Simulation summary

Calculations on diamond (Fd-3m) with Si_C defects at a concentration of 2.8×10²¹ cm⁻³ (site fraction 1.56%) (periodic array of neutral dopants, at the undoped r2SCAN lattice, no spin-orbit coupling) with TASK on r2SCAN geometries (remark: not checked against measurements) yield a shift on doping of the lowest level into which the conduction band edge splits of -0.093 eV, a spectral weight of the lowest level into which the conduction band edge splits of 51 %, a shift on doping of the second-lowest level into which the conduction band edge splits of 0.041 eV and a spectral weight of the second-lowest level into which the conduction band edge splits of 46 %.

With LAK on r2SCAN geometries, we obtain for Si-site-doped SiGe (F-43m) with 3.7×10²⁰ S atoms per cm³ (1.56% of that sublattice) (ordered alloy, periodic array of neutral dopants, at the undoped r2SCAN lattice, site symmetry -43m, no spin-orbit coupling) (remark: not checked against measurements; another form is close in energy, and other methods may prefer it; its carriers are neither clearly free nor bound; the conduction band edge is ill-defined) a shift on doping of the lowest level into which the conduction band edge splits of -0.277 eV, a spectral weight of the lowest level into which the conduction band edge splits of 24 %, a shift on doping of the second-lowest level into which the conduction band edge splits of 0.006 eV, a spectral weight of the second-lowest level into which the conduction band edge splits of 44 %, a shift on doping of the third-lowest level into which the conduction band edge splits of 0.123 eV and a spectral weight of the third-lowest level into which the conduction band edge splits of 30 %.